Task: estimate the r2SCAN result for rhombohedral SrHfS3 in No. 161.
Answer: mn* parallel to the (001) plane 0.56 m0 and conduction-band effective mass along c 0.46 m0

Q: What does r2SCAN give for LiScSiO4 in Pnma?
A: The effective mass of electrons along the crystallographic b axis is 2.2 m0, the effective mass of electrons along the crystallographic a axis is 5.0 m0 and the conduction-band effective mass along c is 7.8 m0.

Task: estimate the r2SCAN result for orthorhombic AcMgON in No. 29.
Answer: effective mass of electrons along the crystallographic a axis 0.57 m0 and conduction-band effective mass along c 0.58 m0

Task: estimate the r2SCAN result for Cu3(AsO4)2 in P-1.
Answer: electron effective mass along a direction 4° from [001] 1.4 m0, electron effective mass m* along a direction tilted 26° from the reciprocal axis a* 11 m0 and effective electron mass along a direction 32° from [010] 50 m0